Simulation summary

GaN:Si (P6₃mc) with [Si] = 9.2×10²⁰ cm⁻³ (2.08% of N sites), periodic dopants in charge state q = 0, undoped lattice parameters from r2SCAN, w/o SOC; LAK on r2SCAN geometries (remark: not checked against measurements; one dopant per cell can't show mixed charge states); number of free charge carriers in the host bands per impurity atom 0.00
β-Ga2O3:In (C2/m) with [In] = 1.6×10²¹ cm⁻³ (4.17% of the Ga sites), neutral impurity under periodic boundary conditions, site surrounded by 6 O, site-symmetry group m (Cs), cell held at the undoped r2SCAN lattice, without spin-orbit coupling; DFT-r2SCAN (remark: not checked against measurements); number of free charge carriers in the host bands per impurity atom 0.00